DFT results

CuAuO (copper gold oxide) (No. 139) | HSE06 | net magnetization 0.00 μB per atom
LiLuO2 (Pbca) | r2SCAN | E_form -3.15 eV/atom
ScNi3Zn2 (P6/mmm) | PBE | crystal density 6.88 g/cm3 | E_hull (compound itself excluded from the hull) 39 meV/atom | atomisation energy per atom 3.78 eV/atom | DOS(EF) 0.55 per eV per atom
H1 Mg1 Sb1 Sr1 (No. 156) | HSE06 | computed Eg^dir 2.87 eV | crystal density 4.16 g/cm3 | E_hull (compound itself excluded from the hull) 24 meV/atom
HoOsB2 (Pnma) | PBE | K0 211 GPa
strontium aluminate (SrAl₂O₄) (No. 148) | r2SCAN | crystal density 3.39 g/cm3 | E_hull (compound itself excluded from the hull) 97 meV/atom | atomisation energy per atom 6.13 eV/atom
lithium arsenide (Li₃As) (No. 225) | r2SCAN with spin-orbit coupling | r2SCAN spin splitting at the valence band maximum 0.000 meV | Rashba parameter at the VBM (r2SCAN) 0.00 eV Å | r2SCAN spin splitting at the conduction band minimum 0.000 meV | αR (CBM, r2SCAN) 0.00 eV Å | valley splitting energy at the top of the valence band with the r2SCAN meta-GGA 0.000 meV
Cs₂CaBr₄ (cesium calcium bromide) (No. 139) | r2SCAN+rVV10 | crystal density 3.68 g/cm3 | E_hull (compound itself excluded from the hull) 7 meV/atom | atomisation energy per atom 3.58 eV/atom
Cu₂PdI₄ (copper palladium iodide) (No. 87) | HSE06+D3 | cell volume per atom 28.2 A^3/atom
Ca₂VWO₆ (calcium vanadium tungsten oxide) (No. 14) | r2SCAN | computed VBM–CBM gap 0.31 eV
B2 TiOs | r2SCAN | net magnetization 0.00 μB per atom
α-beryllium sulfate | G₀W₀@r2SCAN, before the exciton | computed QP gap Eg (G₀W₀, no e–h interaction) 11.09 eV